Computed values

Crystal & Symmetry & Functional & Volume [Å³ per atom] \\
\hline
Ba$_{3}$TiO$_{5}$ & I4/mcm & DFT (r2SCAN) & 18 \\